{"compound": "LuAlH5F", "space_group": "I4mm", "method": "r2SCAN", "remark": "doubtful: the cell and its end members may not have kept one structure", "energy of mixing from LuAlF6 and LuAlH6 in the Fm-3m structure [meV/atom]": 4.215}